Computed values

Within transition-state theory on r2SCAN+rVV10, (1,3-cyclohexadiene)(p-cymene)ruthenium adsorbed on a full inhibitor layer of (dimethylamino)trimethylsilane (bound by SiMe3(NMe2) + H* → SiC3H9* + C2H7N; 2.8 per nm²) on amorphous SiO2 with 4.1 OH per nm² (1.45 nm² cell, gas at 10 Pa) (remark: not checked against measurements; one patch of a glass that a learned potential made; the slab has a lower form; with estimated vibrations) is found to have a log10 of the fractional coverage of physisorbed or chemisorbed intact molecules in equilibrium with the gas at 250 °C, not counting reactions of -9.3.